Calculated properties

- CsK₂CuSi₄ (space group No. 40): r²SCAN density 2.52 g/cm³, energy above competing phases 30 meV/atom, cohesive energy 3.22 eV/atom
- NbO₂F (space group No. 9): r2SCAN+rVV10 density 4.31 g/cm³, cohesive energy 6.32 eV/atom; vs measured: NbO2F (cubic, Pm-3m): density 4 g/cm³ (298 K)
- AgAu₃O₆ (space group No. 88): r2SCAN+rVV10 density 10.14 g/cm³, energy above competing phases 104 meV/atom, cohesive energy 3.27 eV/atom
- Ca3GeBr2 (space group Immm): r2SCAN+rVV10 density 3.43 g/cm³, energy above competing phases 18 meV/atom, cohesive energy 3.78 eV/atom
- Hg₃Br₂ (space group No. 12): r2SCAN+D4 density 8.29 g/cm³, energy above competing phases 20 meV/atom
- Ta₂NbN₅ (space group No. 12): r²SCAN density 8.65 g/cm³, cohesive energy 6.86 eV/atom
- Cs₂Nb₃ReO₁₂ (space group No. 160), NSP calculation: r²SCAN density 5.33 g/cm³, cohesive energy 6.04 eV/atom
- double perovskite Ba₂MgMoO₆: r2SCAN+U density 6.14 g/cm³, energy above competing phases -39 meV/atom
- CsIr₂As₂ (space group No. 139): r²SCAN density 9.19 g/cm³, energy above competing phases -115 meV/atom, cohesive energy 4.70 eV/atom, states at Fermi level 0.25 per eV per atom
- CdPb₃ (space group No. 221): r²SCAN density 10.43 g/cm³, energy above competing phases 52 meV/atom, cohesive energy 2.33 eV/atom, states at Fermi level 0.44 per eV per atom
- LaAcO2Te (space group Cmmm): r²SCAN density 7.38 g/cm³, energy above competing phases 4 meV/atom, cohesive energy 6.37 eV/atom
- ScIrGa (space group Pnma): PBE density 9.82 g/cm³, energy above competing phases -61 meV/atom, cohesive energy 5.54 eV/atom, states at Fermi level 0.55 per eV per atom